Simulation summary

Q: What does r2SCAN+rVV10 give for the band of the bend of OH bonded to Ta (one mode per cell) at the reacting site after the step Ta-O-H* + HfCl4 → Ta-O-HfCl3* + HCl (earlier: TaCl5 binds at O-H and loses Cl as HCl, then H2O replaces the grafted group's Cl with OH, releasing HCl (four times)) on α-cristobalite SiO2(101) with 4.9 single silanols per nm² (1.6 nm² cell) (remark: such values missed their lab check in r2SCAN+rVV10; the product may have lower forms)?
A: The harmonic wavenumber is 514 cm-1 and the harmonic wavenumber with D in place of H is 404 cm-1.